Computed values

Compound & Symmetry & System & Functional & Computed smallest direct gap [eV] & experimental value \\
\hline
tetragonal InAlPAs & P-4m2 & - & PBEsol & 1.105 & - \\
orthorhombic InAlAsSb & Pmm2 & under biaxial strain of -3.6% in the (100) plane, other dimensions fixed & r2SCAN & 0.920 & - \\
monoclinic ScSeF & C2/m & - & evGW@r2SCAN & 4.010 & - \\
rutile SnO$_{2}$ & - & under biaxial strain of +1% in the (100) plane & LC-ωPBE & 8.303 & unstrained SnO2 (rutile, P42/mnm): band gap 3.7 eV (0 K) \\